Simulation summary

When Co_i migration in zinc-blende gallium phosphide (path: the lowest for long-range travel, charge +1) is calculated with HSE06 hybrid DFT (remark: a rival form or path lies close; not checked against measurements), the ΔP_min, lowest principal value of the transition-state elastic dipole tensor less the orientational average of the ground-state one (P > 0 for expansion) is 1.5 eV, the middle principal value of the elastic dipole difference between the transition state and the orientational average of the ground state, positive for expansion is 2.7 eV and the highest principal value of the activation elastic dipole tensor (saddle point minus orientation-averaged ground state, positive for expansion) is 4.1 eV.

When subsurface H interstitial in Mo(100) (least strongly bound atom of the H adlayer (15.1 nm⁻², 12 per cell), lowest-energy site at a depth of up to 2.15 Å, other adatoms remaining on the surface) is calculated with BEEF-vdW on rescaled rev-vdW-DF2 geometries (remark: the same calculation in rev-vdW-DF2 missed its lab check on pure metals), the ΔE vs. H(ads) is 0.95 eV.

We ran rev-vdW-DF2 on the band of the symmetric C-H stretch of CH3 bonded to C (mixed with the symmetric C-H stretch of CH2 bonded to C and O; one mode per cell) at the reacting site after the step O-H* + SiMe3(OEt) → O-SiMe2(OEt)* + CH4 on amorphous SiO2 with 4.1 OH per nm² (1.5 nm² cell) (remark: such values missed their lab check in r2SCAN+rVV10; one small patch, and a learned potential made the glass; the product may have lower forms) and found that its vibrational frequency in the harmonic approximation is 2945 cm^-1.

When Se on Si's site next to interstitial H in diamond cubic Si (Fd-3m) (charge 0, spin 1/2, about C3v symmetry, nucleus: Si with 4 Si at 2.35 to 2.36 Å, 3.86 Å from the atom with the most spin, mean of 3 alike) is calculated with HSE06 hybrid DFT (remark: the cell is far too small for this state), the integrated spin magnetization in the atom's Voronoi volume is 0.010 electrons, the N_s↑ − N_s↓ in the atom's PAW sphere is 0.002 electrons and the PAW-sphere p spin population of the atom is 0.001 electrons.

When an In atom (bonded to 5 O; to 6 O without the defect; 2.47 Å from the defect) at an O vacancy holding one H (charge -1; as H on metal; the missing O was bonded to 1 In, 2 Ga and 1 Zn; nearest metals Zn at 1.9 Å, Ga at 1.9 Å, In at 2.5 Å, Ga at 2.9 Å and Ga at 3.1 Å) in amorphous-phase InGaZnO4 is calculated with HSE06 on r2SCAN geometries (remark: such values missed their lab check, which had only other elements; a learned potential made the glass; it may ionize in a larger cell; metals trap two of the electrons, and in HSE06 such forms are almost never as stable as charge +1; includes a lasting rearrangement of the glass), the ¹¹⁵In quadrupolar coupling constant C_Q is 408 MHz.

When Fe(C2H7NO)2(H2O)2²⁺ (aq) (octahedral, quintet, ligand bound by 2 alcohol OH and 2 amine N, protonated at coordinated alcohol O ×2; ligand, in any protonation state: ethanolamine) is calculated with ωB97M-V/SMD//B3LYP-D4 with no outer waters, the q_IAO(Fe) is 1.40 e, the mean intrinsic atomic orbital charge per ethanolamine ligand is 0.21 e, the IAO charge per coordinated H2O (avg.) is 0.09 e, the highest IAO charge on any H atom is 0.437 e and the spin population ρ_s(Fe) is 3.78.

When the reaction Hf(NH2)* + Cl* + NH3(g) → Hf(NH2)2* + HCl(g) at a top Hf atom (originally bonded to 4 O and 3 Cl) on chlorinated m-HfO2(-111), Cl areal density 9.2 × 10¹⁴ cm⁻² (1.31 nm² surface cell) is calculated with RPBE//r2SCAN+rVV10 (remark: not checked against measurements; a state may be metastable; includes the strain of a crowded layer; may include a rearrangement of the surface), the ΔE_uptake of the ligand is 0.00 eV.

We ran HSE06 ΔSCF on r2SCAN+rVV10 geometries on a surface Al atom (bonded to F and 3 N; 1.7 Å below the adsorbate-free surface's top heavy atom) beside reacted SiMe3Cl (split into C3H9Si (on F) and Cl (on Al)) on (0001)-oriented AlN with three-quarters of a monolayer of fluorine atoms, referenced to the topmost aluminum layer (coverage 1.00 × 10¹⁴ cm⁻²) (remark: its lab check passed, but had no case like this; the slab has an unscreened polarization field; the slab's own field lowers the top's lines by roughly 0.55 eV against the substrate's; other products may be lower) and found that its Al 2p3/2 chemical shift referenced to the substrate's own Al 2p3/2 line is -0.39 eV.

When the reaction Si-N + HCl → Si-Cl + H-N of one molecule with one Si-N bond in silicon-rich hydrogenated amorphous silicon nitride (SiN:H) with 13% H (modelled as Si52N56H16) (at one 1.78 Å bond picked for a low transition state, with the attacked Si bonded to 3 N and 1 Si, and the leaving N to 3 Si at angles of 103° and 113° to the bond) is calculated with transition-state theory on r2SCAN+rVV10 (remark: not checked against measurements; the glass is a bond-switching model; the attacked bond doesn't fully break; no tunnelling or back reaction), the log₁₀ A (pre-exponential factor A in s⁻¹, with zero-point correction, 25 °C) is 13.5, the log10 rate coefficient (s⁻¹, molecule already at the bond, 400 °C) is 11.8, the decadic logarithm of the rate in s⁻¹, normalised per bond, with the dissolved molecules in equilibrium with 1 bar of gas at 400 °C is 7.8, the log₁₀ A (pre-exponential factor A in s⁻¹, with zero-point correction, 400 °C) is 12.9, the log10 rate coefficient (s⁻¹, molecule already at the bond, 900 °C) is 12.1 and the decadic logarithm of the rate in s⁻¹, normalised per bond, with the dissolved molecules in equilibrium with 1 bar of gas at 900 °C is 7.1.

When an ordered monolayer of the phosphonic acid C7H9O3P (R-PO(OH)2 → RPO3H* + ½ H2, R = benzyl) on Ta(110) (clean surface) (4.35 molecules/nm², 2 per cell) is calculated with rev-vdW-DF2 (remark: this kind of calculation missed its lab check), the monolayer thickness (top atom of the uncoated surface to top atom of the molecules, excluding H) is 8.0 angstrom.

We ran rev-vdW-DF2 on the SiHCl2–H bond-breaking step SiH2Cl2* → SiHCl2* + H* on Si-terminated t-WSi2(112) with 4.0 N(CH3)2 nm⁻² preadsorbed (surface cell area 1.24 nm²) (remark: this method missed its lab check on clean surfaces' barriers; the barrier may be too high, as the path starts above the reactants' lowest state) and found that its energy barrier for the surface reaction from the adsorbed initial state is 0.89 eV, its reverse barrier referenced to the products adsorbed separately is 1.47 eV and its TS energy vs. gas-phase reactant is 0.57 eV.

We ran DD-PBE0 on HSE06 geometries on La on Zr's site next to interstitial H in ZrSiO4 (I41/amd) (charge -1, spin 1/2, about C1 symmetry, nucleus: La with 8 O at 2.31 to 2.57 Å, part of the defect, 3.74 Å from the atom with the most spin) (remark: this charge is never the stable one) and found that its integrated spin magnetization in the atom's Voronoi volume is 0.002 electrons.

When Ru substituting for Al at the Σ5 (210)[001] symmetric tilt grain boundary in CsCl-type RuAl (0.84 solute atoms per nm²) is calculated with r2SCAN + Landauer transport (remark: this method missed its lab check on pure metals' clean boundaries; what a magnetic solute adds depends strongly on the functional; the functionals differ on the solute's moment; may not be converged), the excess specific resistance relative to the clean boundary is 0.14 fΩ m², the ASR (area-specific resistance) is 1.94 fΩ m², the average probability of electron reflection is 72.2 % and the Landauer conductance per unit cross-sectional area is 0.3714 ×10¹⁵ S/m².

We ran PBEsol on HSE06 geometries on Ir on Al's site in α-Al2O3 (R-3c) (charge -3, spin 1/2, about C1 symmetry, nucleus: Al with 3 O at 1.79 to 1.81 Å, 2.34 Å from the atom with the most spin) (remark: this charge is never the stable one; the sign means little, as η is near 1) and found that its ²⁷Al nuclear quadrupole coupling constant (NQCC) is 4.79 MHz.

We ran DD-r2SCAN on N on Se's site in 2H-WSe2 (P63/mmc) (net spin 1 μB at charge 0 and 0 μB at charge -1) (remark: such values missed their lab check) and found that its vertical emission energy for recombination of a conduction band electron with the defect in charge state 0 is 1.05 eV, its optical ionization energy (vertical) for electron detrapping from charge -1 is 1.10 eV, its vertical optical emission energy, defect to valence band, charge -1 before capture is 0.34 eV and its optical ionization energy (vertical) for hole detrapping from charge 0 is 0.39 eV.

We ran ωB97M-V/SMD//B3LYP-D4 on the combined attack of H3PO4(aq) and H3O⁺(aq) that cleaves the Si–N bond in silicon nitride modeled as the cluster Si(NH2)F2-NHSiH3 (associative route in 1 M pre-associated etchant with 3 extra explicit solvent waters) (remark: this method missed its lab check; the vibrations don't confirm a saddle) and found that its electronic energy of the first saddle point (Si–O bond formation) measured from the separated reactants is -48.7 kJ mol⁻¹.

We ran HSE06 hybrid DFT on Mo at an interstitial site (Mo_i) in wurtzite gallium nitride (No. 186) (charge +2, spin 1, about Cs symmetry, nucleus: Mo with 6 N at 2.08 to 2.43 Å and 5 Ga at 2.31 to 2.69 Å, part of the defect and with the most spin) and found that its integrated spin magnetization in the atom's Voronoi volume is 1.470 electrons, its N_s↑ − N_s↓ in the atom's PAW sphere is 0.005 electrons, its PAW-sphere p spin population of the atom is -0.001 electrons, its atomic d spin population ρ_d (PAW sphere) is 1.279 electrons and its N_f↑ − N_f↓ in the atom's PAW sphere is 0.001 electrons.

We ran harmonic transition-state theory on RPBE//rev-vdW-DF2 on the reaction CH3N(CH3)CH2CH2NCH3* → CH3N(CH3)CH2CHNCH3* + H* on Al-terminated Ni2Al3(10-11) and found that its log10 of the forward rate constant in s⁻¹ at 200 °C is 0.5, its log10 of the forward rate constant in s⁻¹ at 300 °C is 2.8, its log10 of the forward rate constant in s⁻¹ at 400 °C is 4.5 and its log10 of the backward rate constant in site⁻¹ s⁻¹ at 300 °C and unit coverages is -0.8.

We ran ωB97M-V/SMD//B3LYP-D4 on aqueous-phase rupture of the Si–O linkage by H2O, facilitated by H3PO4, in hafnium silicate modeled as the cluster Si(OH)3-OHf(OH)3 (3 additional explicit H₂O, etchant at 1 mol L⁻¹, associative reaction path) (remark: this method missed its lab check; the change with temperature is unreliable; the metal has fewer neighbors than in many solids, so may react far more easily than its film; the metal may hold too few waters; forms with a further bridge, which can be much lower, were left out) and found that its lg(k/s⁻¹) per bond from Eyring theory at 80 °C and c(etchant) = 1 mol/L is 0.4 and its lg(k/s⁻¹) per bond from Eyring theory at 160 °C and c(etchant) = 1 mol/L is 2.4.

When a substitutional F impurity at the C site (FC) in zinc-blende silicon carbide (spin state with total moment 0 μB for defect charge +3 and 1 μB for defect charge +2) is calculated with HSE06 hybrid DFT, the trap level E_t − E_v (+3/+2) is 1.10 eV and the trap depth E_c − E_t (+3/+2) is 1.12 eV.

When the conversion of gaseous W(C6H6)2 + 6 H2O2 into solid W and gaseous C6H6 + 6 CO2 + 9 H2 is calculated with optB88-vdW//rev-vdW-DF2 (remark: this method missed its lab check, putting depositions too far uphill), the ZPE-uncorrected reaction energy (electronic energies only) is -18.03 eV, the free energy of reaction, ΔG_r, at 200 °C and a partial pressure of 1 bar for each gas is -24.85 eV, the free energy of reaction, ΔG_r, at 300 °C and a partial pressure of 1 bar for each gas is -25.92 eV and the free energy of reaction, ΔG_r, at 400 °C and a partial pressure of 1 bar for each gas is -27.01 eV.

When an In atom (bonded to 5 O at 2.07 to 2.15 Å) in amorphous oxide with a metal composition of In:Ga:Zn = 5:1:3 (melt-quench model no. 5, without defects) is calculated with LAK on r2SCAN geometries (remark: such values missed their lab check, which had only other elements; a learned potential made the glass), the ¹¹⁵In quadrupolar coupling constant C_Q is 199 MHz.

We ran harmonic transition-state theory on RPBE//rev-vdW-DF2 on the reaction SiH3Cl* → SiH2Cl* + H* on Si-terminated CoSi2(111) precovered with 2.7 Me-amd per nm² (1.49 nm² cell, Me-amd: N,N'-dimethylacetamidinate) (remark: the layer has a lower arrangement that the search missed; DFT didn't follow the whole path; the reactant is unbound in this method, so this means little) and found that its log10 of the forward rate constant in s⁻¹ at 200 °C is 10.5, its log10 of the forward rate constant in s⁻¹ at 300 °C is 10.8 and its log10 of the forward rate constant in s⁻¹ at 400 °C is 11.0.

We ran r2SCAN meta-GGA on F at an interstitial site paired with a substitutional Ga impurity at the Zr site (F_i–Ga_Zr) in monoclinic zirconia (No. 14) (q = 0, 3-fold coordinated O site, host O–Zr bond lengths 2.05–2.16 Å) and found that its avg. Bader charge (2 O sites, 2.9 Å from defect center) is -1.31 e, its net Bader charge of one oxygen atom located 3.1 Å from the centre of the defect is -0.75 e, its O QTAIM charge (single atom, 3.2 Å from the defect centre, lower-valued of 2 site types there) is -1.35 e, its net Bader charge of one oxygen atom located 3.2 Å from the center of the defect, for the higher-valued of 2 kinds of site there is -1.29 e, its net Bader charge of one oxygen atom located 3.5 Å from the centre of the defect is -1.36 e and its net Bader charge of one oxygen atom located 3.8 Å from the centre of the defect is -1.34 e.

When a surface Cu atom (bonded to 8 Cu, and to Br of the adsorbate; level with the adsorbate-free surface's top heavy atom; one of 4 alike) beside reacted HBr (split into Br (on Cu) and H (on Cu)) on bare Cu(100) (coverage 0.99 per nm²) is calculated with r2SCAN+rVV10 (remark: other products may be lower), the d_min(Cu–Cu) is 2.46 angstrom, the longest Cu-Cu bond distance is 2.59 angstrom and the distance from surface Cu to the bonded Br atom of the adsorbate is 2.57 angstrom.

When wurtzite GaN with Zn on 25% of the cation sites and Sn on 25% of the cation sites (stress-free, one quasi-random Ga24Zn12Sn12N48 cell, uniform polarization reversal through the layered hexagonal structure) is calculated with r2SCAN meta-GGA (remark: not checked against measurements), the transition-state energy for polarization switching, relative to the initial polar state is 354.3 meV per formula unit, the energy of the switched state referenced to the as-built state, dopants staying on the same sites is 1.1 meV per formula unit and the switched charge density along c divided by two (P_s) is 125.1 μC/cm2.

We ran ωB97X-D3(BJ) on the product complex of the gas-phase ligand exchange Ir(CH3)3F3 + Al(CH3)3 → Ir(CH3)4F2 + Al(CH3)2F (doublet) and found that its ΔS with respect to the free reactants at 298 K and 1 bar is -204.7 J/(mol K), its r(F–Al) for the extra bond linking the two reactants is 1.81 angstrom, its F–Al Mayer BO (additional inter-reactant bond) is 0.61, its total Hirshfeld charge of the reactant 1 fragment is -0.03 e and its total spin population on the atoms of the first reactant is 0.96.

We ran transition-state theory on ωB97M(2)//ωB97M-V on the gas-phase reaction HfCl3(OiPr) → HfHCl3 + Me2CO (remark: not checked against measurements; the saddle lies below the separated products) and found that its log10 of the high-pressure-limit rate constant in s⁻¹ at 400 °C is -2.2.

We ran HISS on an O vacancy with added 2 H near the interface of orthorhombic Hf0.5Zr0.5O2(100) on amorphous Al2O3 (0.0 Å into the amorphous Al2O3 from interface 1) (remark: one site in one model; the same calculation in HSE06 missed its lab check) and found that its Fermi energy, from the orthorhombic Hf0.5Zr0.5O2 VBM, at which charge states +2 and 0 are equally stable is 4.77 eV.

We ran HSE06 hybrid DFT on a substitutional Cu impurity at the Cd site (CuCd) in cubic cadmium telluride (spin state with total moment 1 μB for defect charge 0 and 0 μB for defect charge -1) and found that its ΔQ (0/-1) is 2.90 amu^½ Å and its ΔR_max between charge states 0 and -1 is 0.08 angstrom.

We ran rev-vdW-DF2//r2SCAN+rVV10 on the reaction HCl(g) → HCl(surface, split or whole) on initially bare rutile GeO2(110), after adsorbing 5.6 HCl per nm² (1.07 nm² cell) (remark: not checked against measurements; sensitive to the slab's thickness) and found that its mean reaction energy between zero coverage and this coverage is -1.04 eV and its mean reaction energy between 3.7 nm⁻² and this coverage is -0.38 eV.

We ran r2SCAN meta-GGA on Mn migration by the interstitial mechanism in MoC (P-6m2) (remark: not checked against measurements) and found that its barrier to migration parallel to the (001) plane is 1.68 eV, its upper-bound activation energy for migration in three dimensions is 3.29 eV and its formation energy of the highest transition state for Mn migration, referenced to bulk Mn is 7.77 eV.